At the HSE06 hybrid DFT level, the (O_{C} + As_{Si}) complex in 4H-silicon carbide (4H polytype, charge +2, spin 1/2, on the hexagonal site of C and the quasi-cubic site of Si, about Cs symmetry, nucleus: C with 4 Si at 1.86 to 1.90 Å, 4.62 Å from the atom with the most spin, mean of 2 alike) shows an isotropic ¹³C hyperfine coupling a of 12.7 MHz, an axial ¹³C hyperfine coupling b (A∥ = a + 2b) of 1.78 MHz, a net spin on the atom (in its Voronoi cell) of 0.018 electrons, a net s spin on the atom (in its PAW sphere) of 0.002 electrons and a net p spin on the atom (in its PAW sphere) of 0.009 electrons.